{"compound": "bare (111)-oriented silver surface", "system": "ordered monolayer of the thiol C7H8S (R-SH → RS* + ½ H2, R = benzyl), molecular coverage 3.47 nm⁻², 1 per periodic cell", "method": "optB88-vdW on rev-vdW-DF2 geometries", "remark": "this kind of calculation missed its lab check; without the metal adatoms that real thiolates bind; such changes were mostly too negative; noisy by about 0.05 eV", "work function difference (coated minus uncoated) [eV]": -0.85}
{"compound": "bare (111)-oriented rhodium surface", "system": "W atom (in Cl3W; bonded to 3 Cl, and to 4 Rh of the surface) of the adsorbed product of the step WCl4* → WCl3* + Cl* (earlier: WCl5 dissociates at its bond to Cl), 1.01 nm⁻² coverage", "method": "r2SCAN ΔSCF on r2SCAN+rVV10 geometries", "remark": "not checked against measurements; the product may have lower forms; less sure for a transition metal in a compound", "W 4f7/2 BE shift from W with 6 bonded F neighbors in WF6 vapor (WF of the adsorbate-free surface added) [eV]": -8.32, "tungsten 4f7/2 chemical shift (initial-state part, relative to tungsten bonded to 6 F in WF6 vapour, after adding the work function of the surface without adsorbates) [eV]": -3.92, "final-state (FS) term of the W 4f7/2 CLS (ref. W bound to 6 F in WF6 gas, adsorbate-free surface WF added) [eV]": -4.40}
{"compound": "low quartz (SiO2)", "system": "complex of Zr incorporated on the Si sublattice and interstitial Na, charge 0, spin 1/2, about C1 symmetry, nucleus: O with 1 Si at 1.58 Å and 1 Zr at 1.98 Å, 1.98 Å from the atom with the most spin", "method": "DD-PBE0 on HSE06 geometries", "remark": "this charge is never the stable one", "¹⁷O isotropic hyperfine coupling constant [MHz]": 4.28, "anisotropic ¹⁷O hyperfine coupling constant b (A∥ = a + 2b) [MHz]": -2.86, "nuclear quadrupole coupling constant of ¹⁷O [MHz]": -2.77, "atomic spin population (Voronoi partitioning) [electrons]": 0.036}
{"compound": "amorphous InGaZnO4 of low density (4.75 g/cm³)", "system": "O atom (bonded to 1 In, 1 Ga and 1 Zn; 3.06 Å from the defect) at an O vacancy (charge 0; the missing O was bonded to 2 In and 1 Ga; nearest metals Ga at 1.4 Å, In at 2.0 Å, In at 2.0 Å, Ga at 3.1 Å and Zn at 3.1 Å)", "method": "HSE06 on r2SCAN geometries", "remark": "such values missed their lab check; a learned potential made the glass", "NQCC C_Q for ¹⁷O [MHz]": 5.67}
{"compound": "unpassivated (110) face of rutile-structured TiO2", "system": "ordered monolayer of the carboxylic acid C12H24O2 (R-COOH → RCOO* + H*, R = undecyl, H* on a surface anion), molecular coverage 5.23 nm⁻², 2 per periodic cell", "method": "r2SCAN+rVV10 on rev-vdW-DF2 geometries", "remark": "not checked against measurements; sensitive to the slab's thickness; not every molecule is bonded to the surface; protons moved, so the layer isn't quite the equation's product", "reaction energy per molecule relative to the uncoated surface and gas-phase molecules (negative = favorable) [eV]": -2.31}
{"compound": "the gas-phase protolysis SiI(CH3)3 + HI → SiI2(CH3)2 + CH4", "method": "ωB97M-V//ωB97X-D3(BJ)", "remark": "this method missed its lab check on activation energies", "ΔH‡(298 K) relative to separated reactants on the singlet surface [kJ mol⁻¹]": 151.8}
{"compound": "WC", "space_group": "P-6m2", "system": "Fe migration by the vacancy mechanism, on C's site, paired with a vacancy of C", "method": "RPBE on r2SCAN geometries", "remark": "the same calculation in r2SCAN missed its lab check; an upper bound; a lower path may be missing", "Ea for diffusion at constant cv [eV]": 1.64}
{"compound": "α-Al2O3", "space_group": "R-3c", "system": "F on O's site, net spin 1 μB at charge 0 and 0 μB at charge -1", "method": "DD-r2SCAN", "remark": "one charge is never the lowest (negative U); it has rearranged away from the named sites; such values missed their lab check", "Franck-Condon photoionization energy for electron release from charge -1 [eV]": 4.67, "vertical luminescence energy for valence-band hole capture, initial defect charge -1 [eV]": 5.48}
{"compound": "cubic SrTiO3 (Pm-3m) doped with Nb on 3.7% of the Ti sites (6.2×10²⁰ cm⁻³)", "system": "neutral dopants arranged periodically, fixed undoped r2SCAN cell, without spin-orbit interaction", "method": "r2SCAN", "remark": "the same calculation in HSE06 missed its lab check; forms that distort the whole host were lower", "theoretical ΔEg (undoped host, same electron density, jellium background) [eV]": 0.052, "electron optical effective mass (undoped host, same electron concentration, jellium background) [m₀]": 0.717, "unscreened plasma energy ħω_p of the undoped host at the same electron density in jellium [eV]": 1.09}
{"compound": "diamond cubic Si", "system": "complex of Bi on a lattice site and a Si self-interstitial, spin magnetic moments of 1 and 0 μB in charge states 0 and -1, respectively", "method": "HISS", "remark": "it has rearranged away from the named sites; such values missed their lab check", "photon energy of vertical emission on electron capture at charge 0, if radiative [eV]": 0.22, "Franck-Condon photoionization energy for electron release from charge -1 [eV]": 0.30, "vertical luminescence energy for valence-band hole capture, initial defect charge -1 [eV]": 1.12, "vertical optical ionization energy, hole to the valence band, initial charge state 0 [eV]": 1.20}
{"compound": "IrAl", "space_group": "Pm-3m", "system": "vacancy-mediated migration of Mn, on the Al sublattice, in a pair with one Al vacancy", "method": "r2SCAN", "remark": "not checked against measurements; the ideal crystal is unstable in this method", "vacancy–solute binding energy, positive for attraction [eV]": -0.15}
{"compound": "β-Si3N4", "system": "Ag incorporated on the Si sublattice, charge -2, spin 1/2, about Cs symmetry, nucleus: N with 3 Si at 1.72 to 1.75 Å, 4.58 Å from the atom with the most spin", "method": "DD-PBE0 on HSE06 geometries", "isotropic part of the nitrogen-14 hyperfine tensor [MHz]": 5.72, "¹⁴N anisotropic hyperfine constant b (A∥ = a + 2b) [MHz]": 1.57, "¹⁴N nuclear quadrupole coupling constant [MHz]": -2.25, "atomic spin population (Voronoi partitioning) [electrons]": 0.028}
{"compound": "initially bare Mo(110), then modified (added H: 1.2 per nm²)", "system": "recoil ejection of MoH from the surface, kick along the outward normal to the group MoH as a whole with ligands that it shared with its neighbours, which has 10 Mo-Mo and 2 H-Mo bonds to the surface and whose Mo lies 1.11 Å below the highest atom, 0.84 nm² cell at 0 K", "method": "r2SCAN molecular dynamics", "remark": "this method missed its lab check on differences between elements' cohesive energies", "threshold recoil energy (at which the Mo leaves as Mo) [eV]": 7.65}
{"compound": "a single Ni adatom at an A step (with a square microfacet) of Os(0001)", "method": "transition-state theory on r2SCAN+rVV10", "remark": "this method missed its lab check on barriers", "hopping rate per path along the step edge, at its foot, at 25 °C [s⁻¹]": 0.00023, "hopping rate per path along the step edge, at its foot, at 100 °C [s⁻¹]": 0.50, "hopping rate per path along the step edge, at its foot, at 250 °C [s⁻¹]": 3200, "hopping rate per path along the step edge, at its foot, at 400 °C [s⁻¹]": 420000}
{"compound": "C diffusion along the (20-21)[1-210] symmetric tilt grain boundary in hcp Ru", "method": "PBEsol", "remark": "the same calculation in r2SCAN missed its lab check", "energy difference between substitutional C and the most stable state of C there [eV]": 1.73, "relative energy of interstitial C, referenced to the most stable C state there [eV]": 0.00}
{"compound": "amorphous oxide with a metal composition of In:Ga:Zn = 1:1:2", "system": "O atom (bonded to 1 In and 2 Ga; 3.09 Å from the defect) at an O vacancy holding one H (charge -1; as H on metal; the missing O was bonded to 2 Ga and 1 Zn; nearest metals Ga at 1.5 Å, Ga at 1.7 Å, Zn at 2.1 Å, Zn at 3.2 Å and Zn at 3.4 Å)", "method": "r2SCAN", "remark": "not checked against measurements; a learned potential made the glass; metals trap two of the electrons, and in HSE06 such forms are almost never as stable as charge +1; without the cell's charged background, about 0.2 eV higher per unit of positive charge; with the core hole its sign may differ", "O 1s binding energy shift in the initial-state approximation, relative to the O mean in the pristine film [eV]": 0.24, "change in the atom's initial-state O 1s binding energy on introducing the defect [eV]": -0.23}
{"compound": "m-HfO2(001), aminated, with bridging NH2 and bridging OH densities of 3.8 and 3.8 per nm² respectively", "system": "band of the Hf-Cl stretch of Cl bonded to Hf (the higher in wavenumber of 2 such; one mode per cell) at the reacting site after the step N-H* + HfCl4 → N-HfCl3* + HCl, A_cell = 1.1 nm²", "method": "r2SCAN+rVV10", "remark": "such values missed their lab check in r2SCAN+rVV10; the product may have lower forms", "harmonic wavenumber [cm-1]": 362, "harmonic freq. (deuterated, H → D) [cm-1]": 362}
{"compound": "WO3", "space_group": "P21/c", "system": "Sr incorporated on the W sublattice", "method": "r2SCAN", "dNN(Sr–O) at q = +4 [Å]": 2.39, "off-center distance of the Sr dopant, charge state +4 [Å]": 0.43, "dNN(Sr–O) at q = +2 [Å]": 2.33, "off-center distance of the Sr dopant, charge state +2 [Å]": 0.38, "dNN(Sr–O) at q = 0 [Å]": 2.31, "off-center distance of the Sr dopant, charge state 0 [Å]": 0.34}
{"compound": "CoAl", "space_group": "Pm-3m", "system": "pure shear stress on the (110) plane in the [001] direction", "method": "r2SCAN", "remark": "run without spin, though a magnetic state lies lower at the highest stress", "lowest phonon frequency at 24.5% shear strain (small-supercell wavevectors, translational modes excluded, negative if imaginary) [THz]": 1.51}
{"compound": "C-type Y2O3", "system": "O self-interstitial, spin magnetic moments of 0 and 1 μB in charge states +2 and +1, respectively", "method": "HISS", "remark": "from an extrapolated curve; such values missed their lab check", "relaxation energy in charge state +2, from the equilibrium geometry of charge state +1 [eV]": 2.63}
{"compound": "ordered Hf0.5Zr0.5O2", "space_group": "Pc", "system": "complex of Mg incorporated on the Hf sublattice and Ti incorporated on the Hf sublattice, ordered alloy, lowest-energy configuration for each charge state", "method": "DD-r2SCAN", "remark": "not checked against measurements", "minimum principal component of the elastic dipole tensor for q = 0 (positive = expansive) [eV]": -10.0, "intermediate principal elastic dipole component, charge 0 (sign convention: positive = expansive) [eV]": -4.4, "largest eigenvalue of the defect force-dipole tensor at charge 0 (positive when the defect expands the lattice) [eV]": 3.8}
{"compound": "HfF4(100) slab with one more HfF4 unit", "system": "reaction HfI* + F* + SiI4(g) → HfI2* + SiFI3(g) at the added Hf atom (originally bonded to 6 F), A = 1.52 nm² per surface cell", "method": "r2SCAN+rVV10", "remark": "not checked against measurements", "reaction energy of the ligand uptake step [eV]": -0.17}
{"compound": "amorphous oxide of Ga and Zn in the atomic ratio 1:2", "system": "O atom (bonded to 1 Ga and 3 Zn; 2.60 Å from the defect) at interstitial H (charge -1; as H on metal; nearest metals Zn at 1.6 Å, Zn at 1.7 Å, Zn at 2.0 Å, Zn at 2.7 Å and Zn at 3.4 Å)", "method": "r2SCAN", "remark": "such values missed their lab check; a learned potential made the glass; usually not the lowest form at this charge", "NQCC C_Q for ¹⁷O [MHz]": -3.89, "ηQ": 0.24}
{"compound": "HfSiO4", "space_group": "I41/amd", "system": "Y on Hf's site next to interstitial H, charge +1, spin 1/2, about C1 symmetry, nucleus: Si with 4 O at 1.60 to 1.68 Å, 1.68 Å from the atom with the most spin", "method": "DD-PBE0 on HSE06 geometries", "remark": "the isotropic part lacks core polarization", "isotropic part of the ²⁹Si hyperfine tensor [MHz]": 22.2, "anisotropic HF interaction constant b for ²⁹Si (defined by A∥ = a + 2b) [MHz]": -0.76}